Simulation summary

r²SCAN+rVV10 run on free-standing (101) slab of monoclinic (P21/c) Hf0.5Zr0.5O2 with 3 cation layers, bare, with alternating planes of hafnium and zirconium (remark: not checked against measurements; the film left that phase as it relaxed, and what it became depends on the search) finished: mean cation–O bond length for 2-coordinate O on the lower-vacuum-level side = 1.96 Å, Bader charge averaged over O sites bound to 2 cations on the face of lower vacuum level = -1.21 e, mean cation–O bond length for 3-coordinate O on the lower-vacuum-level side = 2.14 Å, Bader charge averaged over O sites bound to 3 cations on the face of lower vacuum level = -1.33 e, mean cation–O bond length for 4-coordinate O on the lower-vacuum-level side = 2.22 Å, Bader charge averaged over O sites bound to 4 cations on the face of lower vacuum level = -1.38 e
transition-state theory on optB88-vdW//r²SCAN+rVV10 run on a-Al2O3 with a surface OH coverage of 7.2 per nm², MoO2Cl2 adsorbed on a full inhibitor layer of (diethylamino)trimethylsilane (bound by SiMe3(NEt2) + H* → SiC3H9* + C4H11N; 2.7 per nm²), 10 Pa gas pressure, 1.11 nm² cell (remark: not checked against measurements; one patch of a glass that a learned potential made; the slab has a lower form; with estimated vibrations) finished: log10 of the equilibrium fractional coverage by the intact molecule at 400 °C, ignoring reactions = -9.4
harmonic transition-state theory on rev-vdW-DF2 run on N2H4* → NH2NH* + H* on EtCp-precovered Ru(0001) (1.9 EtCp/nm²), slab cell with a surface area of 1.59 nm² (remark: this method missed its lab check on clean surfaces' barriers; any barrier to entering the layer is left out) finished: log10 of the reactive uptake coefficient at 300 °C, excluding site blocking by the layer = -0.2
ωB97M-V//ωB97X-D3(BJ) run on RuO2F⁺ formation from gas-phase RuO3F (e⁻ + RuO3F → RuO2F⁺ + O + 2e⁻) (remark: not checked against measurements; unsure, as CCSD(T) disagrees; the double hybrid and the other functionals disagree; a ground state's spin is unsure) finished: thermodynamic threshold (T = 0 K) = 13.84 eV